PBE0-D3(BJ) on r²SCAN+rVV10 geometries predicts that one Ar atom in P2O5-SiO2 glass with an atomic ratio Si:P of 8:1 (model composition Si32P4O74) (at the migration bottleneck of one glass model, inside a ring with 9 Si and 9 O members, centred 1.56 Å from the nearest atom before gas insertion, tightest contact 2.63 Å from guest Ar to host O) (remark: not checked against measurements; the glass is a bond-switching model) has an overall permeation barrier along the optimal minimum-energy path (MEP) through the glass, referenced to the isolated gas species of 1.56 eV and a diffusion barrier (highest point on the lowest-barrier path through the glass, relative to the lowest-energy site) of 1.81 eV.
rev-vdW-DF2 on r²SCAN+rVV10 geometries gives one H2 molecule in amorphous GeS2 (at one cell's bottleneck, centred 2.47 Å from the nearest atom of the undisturbed glass, closest contact H to S 2.48 Å) (remark: not checked against measurements; a learned potential made the glass) an overall permeation barrier along the optimal minimum-energy path (MEP) through the glass, referenced to the isolated gas species of 0.18 eV and a diffusion barrier (highest point on the lowest-barrier path through the glass, relative to the lowest-energy site) of 0.27 eV.
rev-vdW-DF2 on r²SCAN+rVV10 geometries gives one N2 molecule in carbon-doped oxide (SiCOH) with one CH3 for every three Si (amorphous Si30C10O55H30 model) (at the migration bottleneck of one glass model, centred 1.83 Å from the nearest atom before gas insertion, tightest contact 2.46 Å from guest N to host H) (remark: not checked against measurements; the glass is a bond-switching model) an overall permeation barrier along the optimal minimum-energy path (MEP) through the glass, referenced to the isolated gas species of 0.41 eV and a diffusion barrier (highest point on the lowest-barrier path through the glass, relative to the lowest-energy site) of 0.61 eV.
r²SCAN on r²SCAN+rVV10 geometries predicts that one triplet O2 molecule in HfSiO4 glass (bottleneck of a single cell, ring of 1 Hf + 5 Si + 6 O, center 1.89 Å from nearest unperturbed host atom, min. contact O–O 2.37 Å) (remark: not checked against measurements; a learned potential made the glass; the search can miss sites where the gas takes an electron or reacts) has an overall permeation barrier along the optimal minimum-energy path (MEP) through the glass, referenced to the isolated gas species of 1.58 eV and a diffusion barrier (highest point on the lowest-barrier path through the glass, relative to the lowest-energy site) of 1.50 eV.
rev-vdW-DF2 on r²SCAN+rVV10 geometries predicts that one He atom in amorphous InGaZnO4 (at one cell's bottleneck, in a ring of 2 Ga, 2 Zn and 4 O atoms, centred 1.26 Å from the nearest atom of the undisturbed glass, closest contact He to O 2.07 Å) (remark: not checked against measurements; a learned potential made the glass; bonds of the glass change; the energy may include a settling of the glass) has an overall permeation barrier along the optimal minimum-energy path (MEP) through the glass, referenced to the isolated gas species of 1.86 eV and a diffusion barrier (highest point on the lowest-barrier path through the glass, relative to the lowest-energy site) of 1.60 eV.
rev-vdW-DF2 on r²SCAN+rVV10 geometries predicts that one CH4 molecule in hydrogenated amorphous silicon, with 10% H (modelled as H12Si108) (at one cell's bottleneck, in a ring of 11 Si atoms, centred 2.05 Å from the nearest atom of the undisturbed glass, closest contact H to Si 1.78 Å) (remark: not checked against measurements; a learned potential made the glass; bonds of the glass change; a lower path may be missing) has an overall permeation barrier along the optimal minimum-energy path (MEP) through the glass, referenced to the isolated gas species of 4.75 eV and a diffusion barrier (highest point on the lowest-barrier path through the glass, relative to the lowest-energy site) of 4.92 eV.
PBE0-D3(BJ) on r²SCAN+rVV10 geometries predicts that one HF molecule in amorphous SiBCN with 8% H (modelled as Si28B24N54C8H10) (remark: not checked against measurements; the glass is a bond-switching model; for the intact gas, which may also react with the glass; may be too low, as a cell with no path isn't counted; in some cells the gas reacts beyond the saddle) has an activation energy for permeation, from the gas phase to the top of the easiest path through the glass (median of 3 cells) of -0.09 eV and a median diffusion barrier over 3 cells (highest point on the lowest-barrier path through the glass, relative to the lowest-energy site) of 0.69 eV.
r²SCAN+rVV10 predicts that one Cl2 molecule in low-k organosilicate glass (SiCOH) with a 2:3 CH3:Si ratio (Si27C18O45H54 supercell) (remark: not checked against measurements; the glass is a bond-switching model; for the intact gas, which may also react with the glass; in some cells a lower path may be missing, or the top is approximate, as no saddle converged, or what the saddle joins is unconfirmed) has an activation energy for permeation, from the gas phase to the top of the easiest path through the glass (median of 5 cells) of 0.32 eV, a ZPVE-corrected permeation energy barrier (top of the easiest percolation path through the glass, free gas taken as zero, median over 5 cells) of 0.35 eV, a median diffusion barrier over 5 cells (highest point on the lowest-barrier path through the glass, relative to the lowest-energy site) of 0.78 eV and a ZPE-corrected E_a for diffusion (energy maximum on the lowest-barrier route through the amorphous solid, relative to the deepest site, median of 5 cells) of 0.79 eV.
rev-vdW-DF2 on r²SCAN+rVV10 geometries gives one Ne atom in Si2N2O glass (closest guest–host pair Ne···O at 2.12 Å, in one cell's bottleneck, bounded by a ring of 5 Si, 4 N and 1 O and centred 1.61 Å from the nearest atom of the glass without the guest) (remark: not checked against measurements; a learned potential made the glass) an overall permeation barrier along the optimal minimum-energy path (MEP) through the glass, referenced to the isolated gas species of 2.93 eV and a diffusion barrier (highest point on the lowest-barrier path through the glass, relative to the lowest-energy site) of 2.91 eV.
r²SCAN on r²SCAN+rVV10 geometries gives one Xe atom in amorphous hydrogenated silicon carbonitride (a-SiCN:H) containing 39 at.% hydrogen (Si36N22C28H54 model) (remark: not checked against measurements; the glass is a bond-switching model) an activation energy for permeation, from the gas phase to the top of the easiest path through the glass (median of 5 cells) of 1.80 eV and a median diffusion barrier over 5 cells (highest point on the lowest-barrier path through the glass, relative to the lowest-energy site) of 1.52 eV.
r²SCAN+rVV10 gives one Ne atom in HfO2 glass (at the migration bottleneck of one glass model, inside a ring with 5 Hf and 5 O members, centred 0.82 Å from the nearest atom before gas insertion, tightest contact 2.18 Å from guest Ne to host O) (remark: not checked against measurements; a learned potential made the glass; bonds of the glass change) an overall permeation barrier along the optimal minimum-energy path (MEP) through the glass, referenced to the isolated gas species of 2.04 eV, a diffusion barrier (highest point on the lowest-barrier path through the glass, relative to the lowest-energy site) of 1.73 eV and a ZPE-corrected minus uncorrected permeation barrier of 0.04 eV.
PBE0-D3(BJ) on r²SCAN+rVV10 geometries gives one CO2 molecule in a-SiO2 after densification (at the migration bottleneck of one glass model, inside a ring with 8 Si and 8 O members, centred 2.11 Å from the nearest atom before gas insertion, tightest contact 2.43 Å from guest C to host O) (remark: not checked against measurements; the glass is a bond-switching model; a lower path may be missing) an overall permeation barrier along the optimal minimum-energy path (MEP) through the glass, referenced to the isolated gas species of 2.48 eV and a diffusion barrier (highest point on the lowest-barrier path through the glass, relative to the lowest-energy site) of 2.56 eV.